First-principles data

## Ag (Fm-3m)
SCAN results
density of states within about 0.2 eV of the Fermi level: 0.254 states/eV per atom

## Ti2NbVN4 (Pmmm), -3% biaxial strain in the (001) plane
DFT (PBEsol) results
density of states within about 0.2 eV of the Fermi level: 0.530 states/eV per atom
energy relative to the unstrained cell: 33.25 meV/atom
mean in-plane stress, positive in tension: -19.24 GPa